First-principles data

PBEsol on r²SCAN geometries predicts that W at a substitutional site (W_Mo) in Mo (space group Im-3m) (remark: not checked against measurements) has an E_sol(W) vs. bulk W of -0.01 eV.
RPBE on r²SCAN geometries predicts that substitutional Ag on the Ta site (Ag_Ta) in Ta2C (space group P-3m1) (rich limits set by the pure elements or spontaneous vacancies, ignoring other compounds) (remark: not checked against measurements) has a solution energy of Ag under Ta-rich conditions, relative to bulk Ag of 3.88 eV and a solution energy of Ag under C-rich conditions, relative to bulk Ag of 2.89 eV.
PBEsol on r²SCAN geometries predicts that an interstitial Li solute atom in hydrogen-containing amorphous silicon nitride (SiN:H, 20% H) (charge +1, Fermi level at mid-gap, mean over cells' lowest sites) (remark: not checked against measurements; the glass is a bond-switching model; the glass settled further in some cells) has an insertion energy relative to bulk Li of -1.19 eV and a solution energy relative to an isolated Li atom of -2.87 eV.
r2SCAN meta-GGA predicts that amorphous Al2O3 with one added Ni atom (charge -1, Fermi level at mid-gap, mean over cells' lowest sites) (remark: not checked against measurements; a learned potential made the glass) has an insertion energy relative to bulk Ni of 4.25 eV and a solution energy relative to an isolated Ni atom of -0.34 eV.
RPBE on r²SCAN geometries gives Cu on N's site in Ti2N (space group P42/mnm) (rich limits set by the pure elements or spontaneous vacancies, ignoring other compounds) (remark: not checked against measurements) a solution energy of Cu under Ti-rich conditions, relative to bulk Cu of 2.85 eV and a solution energy of Cu under N-rich conditions, relative to bulk Cu of 6.40 eV.
PBEsol on r²SCAN geometries predicts that interstitial W in Nb4N3 (space group I4/mmm) (remark: not checked against measurements) has an E_sol(W) vs. bulk W of 7.85 eV.
PBE0-D3(BJ) on r²SCAN+rVV10 geometries predicts that one triplet O2 molecule in organosilicate glass (SiCOH) with two methyl groups to three Si (modelled as Si27C18O45H54) (at one cell's lowest site, centred 2.67 Å from the nearest atom of the undisturbed glass, closest contact O to H 2.61 Å) (remark: not checked against measurements; the glass is a bond-switching model; the search can miss sites where the gas takes an electron or reacts) has an insertion energy (from the gas phase, negative when bound) of -0.18 eV.
r²SCAN+rVV10 on r²SCAN geometries predicts that Cd dissolved interstitially in low-k organosilicate glass (SiCOH) with two CH3 groups for every three Si (charge +1, Fermi level at mid-gap, mean over cells' lowest sites) (remark: not checked against measurements; the glass is a bond-switching model) has an insertion energy relative to bulk Cd of 1.94 eV and a solution energy relative to an isolated Cd atom of 0.61 eV.
r2SCAN meta-GGA gives one O atom captured by the Ti monovacancy in TiAl3 (space group I4/mmm) (O next to 3 Al and 1 Ti, including the vacancy's formation, O taken from H2O with release of H2, removed Ti referred to the pure element) (remark: not checked against measurements) a dissolution energy neglecting zero-point vibrations of 1.89 eV and a solution energy E_sol including zero-point energy of 1.67 eV.
RPBE on rescaled r²SCAN geometries gives the H–vacancy complex in Rh (space group Fm-3m) (H next to 3 Rh, including the vacancy's formation, H taken from H2 gas) (remark: not checked against measurements) a dissolution energy neglecting zero-point vibrations of 1.66 eV and an energy of solution corrected for zero-point vibrations using r2SCAN frequencies of 1.70 eV.
PBEsol on r²SCAN geometries gives substitutional Pt on the N site (Pt_N) in TiN (space group Fm-3m) (remark: not checked against measurements) a heat of solution of platinum (references: bulk Pt, N2) of 7.10 eV.
PBEsol on rescaled r²SCAN geometries predicts that one H atom captured by the Si monovacancy in Ni2Si (space group Pnma) (H next to 5 Ni, including the vacancy's formation, H taken from H2 gas, removed Si referred to the pure element) (remark: not checked against measurements) has a dissolution energy neglecting zero-point vibrations of 2.02 eV and an energy of solution corrected for zero-point vibrations using r2SCAN frequencies of 2.03 eV.
PBEsol on r²SCAN geometries predicts that an interstitial W atom (W_i) in TaN (space group P-6m2) (remark: not checked against measurements) has an E_sol(W) vs. bulk W of 14.20 eV.
PBEsol on rescaled r²SCAN geometries gives one Ar atom captured by the Al monovacancy in CuAl2 (space group I4/mcm) (Ar next to 11 Al and 4 Cu, including the vacancy's formation, Ar taken from Ar gas, removed Al referred to the pure element) (remark: not checked against measurements) a dissolution energy neglecting zero-point vibrations of 4.68 eV and an energy of solution corrected for zero-point vibrations using r2SCAN frequencies of 4.72 eV.
rev-vdW-DF2 on r²SCAN+rVV10 geometries predicts that one Ne atom in CH2-bridged OSG (SiCOH) with CH2 at 25% of the bridging sites (modeled as Si32C16O48H32) (at one cell's lowest site, centred 2.56 Å from the nearest atom of the undisturbed glass, closest contact Ne to H 2.60 Å) (remark: not checked against measurements; the glass is a bond-switching model) has an insertion energy (from the gas phase, negative when bound) of -0.08 eV.
r²SCAN+rVV10 on rescaled r²SCAN geometries gives B trapped at a vacancy of Si in RuSi (space group Pm-3m) (B next to 4 Ru and 1 Si, including the vacancy's formation, B taken from B2H6 with release of H2, removed Si referred to the pure element) (remark: not checked against measurements) a dissolution energy neglecting zero-point vibrations of 1.71 eV and an energy of solution corrected for zero-point vibrations using r2SCAN frequencies of 1.36 eV.
RPBE on rescaled r²SCAN geometries predicts that one N atom captured by the Al monovacancy in RuAl (space group Pm-3m) (N next to 1 Al and 4 Ru, one Ru atom moved from its own site to a site of Al, including the vacancy's formation, N taken from N2 gas, removed Al referred to the pure element) (remark: not checked against measurements) has a dissolution energy neglecting zero-point vibrations of 3.95 eV and an energy of solution corrected for zero-point vibrations using r2SCAN frequencies of 3.99 eV.
RPBE on r²SCAN geometries predicts that substitutional Ni on the N site (Ni_N) in WN (space group Pm-3m) (rich limits set by the pure elements or spontaneous vacancies, ignoring other compounds) (remark: not checked against measurements) has a solution energy of Ni under W-rich conditions, relative to bulk Ni of 1.95 eV and a solution energy of Ni under N-rich conditions, relative to bulk Ni of 2.43 eV.
RPBE on r²SCAN geometries gives substitutional Mn on the Si site (Mn_Si) in CoSi2 (space group Fm-3m) (rich limits set by the pure elements or spontaneous vacancies, ignoring other compounds) (remark: not checked against measurements) a solution energy of Mn under Co-rich conditions, relative to bulk Mn of 0.05 eV and a solution energy of Mn under Si-rich conditions, relative to bulk Mn of 0.67 eV.
HSE06 on r²SCAN geometries predicts that amorphous AlN with one added Ru atom (charge +1, Fermi level at mid-gap, mean over cells' lowest sites) (remark: not checked against measurements; a learned potential made the glass) has a solution energy relative to an isolated Ru atom of -2.78 eV.
r²SCAN on r²SCAN+rVV10 geometries gives one H2 molecule in amorphous SiO2 with one OH group to six Si (modelled as Si36O75H6) (at one cell's lowest site, centred 3.18 Å from the nearest atom of the undisturbed glass, closest contact H to O 2.96 Å) (remark: not checked against measurements; the glass is a bond-switching model) an insertion energy (from the gas phase, negative when bound) of -0.06 eV.
optB86b-vdW on r²SCAN geometries gives substitutional Ni on the N site (Ni_N) in Ta2N (space group P-31m) (the lowest of the inequivalent sites) (remark: not checked against measurements) a heat of solution of nickel (references: bulk Ni, N2) of 5.50 eV.
r2SCAN meta-GGA predicts that amorphous Al2O3 with one added In atom (charge +3, Fermi level at mid-gap, mean over cells' lowest sites) (remark: not checked against measurements; a learned potential made the glass) has an insertion energy relative to bulk In of 2.29 eV and a solution energy relative to an isolated In atom of -0.11 eV.
r²SCAN+rVV10 on rescaled r²SCAN geometries predicts that one O atom captured by the Mo monovacancy in Mo3Al (space group Pm-3n) (O next to 1 Al and 3 Mo, including the vacancy's formation, O taken from O2 gas, removed Mo referred to the pure element) (remark: not checked against measurements) has a dissolution energy neglecting zero-point vibrations of 1.09 eV and an energy of solution corrected for zero-point vibrations using r2SCAN frequencies of 1.11 eV.
DD-PBE0 on r²SCAN geometries gives one Mo atom inserted into an a-C:H network containing 36% hydrogen (charge 0, mean over cells' lowest sites) (remark: not checked against measurements; the glass is a bond-switching model; an electronic state is unsure) a solution energy relative to an isolated Mo atom of -2.84 eV.
RPBE on r²SCAN geometries gives substitutional Ag on the Ta site (Ag_Ta) in TaC (space group Fm-3m) (rich limits set by the pure elements or spontaneous vacancies, ignoring other compounds) (remark: not checked against measurements) a solution energy of Ag under Ta-rich conditions, relative to bulk Ag of 4.68 eV and a solution energy of Ag under C-rich conditions, relative to bulk Ag of 4.26 eV.
r²SCAN on r²SCAN+rVV10 geometries gives one HCl molecule in a-SiCN:H with 39 at.% H (modeled as Si36N22C28H54) (at one cell's lowest site, centred 2.69 Å from the nearest atom of the undisturbed glass, closest contact H to H 1.48 Å) (remark: not checked against measurements; the glass is a bond-switching model; for the intact gas, which may also react with the glass) an insertion energy (from the gas phase, negative when bound) of -0.23 eV.
optB86b-vdW on r²SCAN geometries gives interstitial Mo in Ta4N3 (space group I4/mmm) (an ordered alloy) (remark: not checked against measurements) an E_sol(Mo) vs. bulk Mo of 8.00 eV.
r2SCAN meta-GGA predicts that substitutional In on the W site (In_W) in WSi2 (space group I4/mmm) (rich limits set by the pure elements or spontaneous vacancies, ignoring other compounds) (remark: not checked against measurements; may not be converged with the cell's size) has a solution energy of In under W-rich conditions, relative to bulk In of 5.53 eV and a solution energy of In under Si-rich conditions, relative to bulk In of 4.60 eV.
r²SCAN+rVV10 on r²SCAN geometries gives amorphous MgSiO3 with one added Cu atom (charge -1, Fermi level at mid-gap, mean over cells' lowest sites) (remark: not checked against measurements; a learned potential made the glass) an insertion energy relative to bulk Cu of 3.19 eV and a solution energy relative to an isolated Cu atom of -0.94 eV.
r2SCAN meta-GGA predicts that one H atom captured by the Zr monovacancy in ZrB2 (space group P6/mmm) (H next to 1 B, including the vacancy's formation, H taken from H2 gas, removed Zr referred to the pure element) (remark: not checked against measurements) has a dissolution energy neglecting zero-point vibrations of 5.48 eV and a solution energy E_sol including zero-point energy of 5.57 eV.
r²SCAN+rVV10 on r²SCAN geometries gives an interstitial Sb solute atom in hydrogen-containing amorphous silicon nitride (SiN:H, 20% H) (charge +3, Fermi level at mid-gap, mean over cells' lowest sites) (remark: not checked against measurements; the glass is a bond-switching model; the guest binds to a flaw of the glass in some cells) an insertion energy relative to bulk Sb of 5.42 eV and a solution energy relative to an isolated Sb atom of 2.63 eV.